DFT results

| compound | symmetry | theory | highest polar longitudinal frequency [cm-1] |
|---|---|---|---|
| Ag3 Te3 Y1 | R-3 | r2SCAN and r2SCAN+rVV10 | 173 |
| S2 W1 | P-6m2 | r2SCAN and r2SCAN+rVV10 | 439 |
| NiP2O7 | P21 | r2SCAN+U | 1192 |
| CaLaPTe | R3m | r2SCAN and r2SCAN+rVV10 | 291 |
| O4 Sn1 V1 | Cmmm | r2SCAN+U and HSE06 | 854 |
| La1 N1 O1 Sr1 | R3m | DFT-r2SCAN | 508 |
| B14 Cl2 Li10 O25 | F23 | DFT-r2SCAN | 1425 |
| NiCoMnF6 | P42nm | r2SCAN+U and HSE06 | 530 |